Cd₆S₅Se [P3̄m1], P incorporated on the S sublattice (PS) (site 2 of 3), 1 in 15 by MACE-MPA-0 (machine-learned potential) -> substitution energy E_sub 1.6 eV
Al₄TeSeS₂ [P3m1], Ge incorporated on the Al sublattice (GeAl) (site 1 of 4), 1 in 16 by MACE-MPA-0+D3(BJ) (machine-learned potential) -> substitution energy E_sub 1.0 eV
HfZrN₂ [P4/mmm], Na incorporated on the Hf sublattice (NaHf), 1 in 8 by PET-OMAD-S (machine-learned potential) -> substitution energy E_sub 2.3 eV
ScInSi₂O₇ [C2], Sn incorporated on the In sublattice (SnIn), 1 in 4 by DFT (PBEsol) -> substitution energy E_sub 1.4 eV
PbCdSSe [R3m], Sb incorporated on the Pb sublattice (SbPb), 1 in 7 by DFT (PBE) (remark: doubtful: it includes the strain energy of another functional's geometry) -> substitution energy E_sub 1.2 eV
SiGe5C6 [P31m], N substituting for C (site 2 of 3), 1 in 18 by r2SCAN meta-GGA -> substitution energy E_sub 0.9 eV
GeSi₅ [I4̄m2], As incorporated on the Si sublattice (AsSi) (site 1 of 3), 1 in 25 by DFT-LDA (remark: doubtful: it includes the strain energy of another functional's geometry) -> substitution energy E_sub 0.4 eV
YScTa₂O₈ [P2], Nb incorporated on the Ta sublattice (NbTa) (site 1 of 2), 1 in 4 by DFT (PBEsol) -> substitution energy E_sub 0.5 eV
PbGeSTe [R3m], Bi incorporated on the Pb sublattice (BiPb), 1 in 7 by PET-MAD-S 1.6 (machine-learned potential) -> substitution energy E_sub 1.0 eV
MgZn₃O₄ [Pm], Cu incorporated on the Zn sublattice (CuZn) (site 2 of 6), 1 in 12 by DFT (PBE) (remark: doubtful: it includes the strain energy of another functional's geometry) -> substitution energy E_sub 2.2 eV
C40 chromium disilicide, Nb incorporated on the Cr sublattice (NbCr), 1 in 9 by r2SCAN meta-GGA -> substitution energy E_sub 0.0 eV
willemite-II Si3N4 [I-43d], Ge substituting for N, 1 in 16 by SCAN (remark: doubtful: it includes the strain energy of another functional's geometry) -> substitution energy E_sub 7.7 eV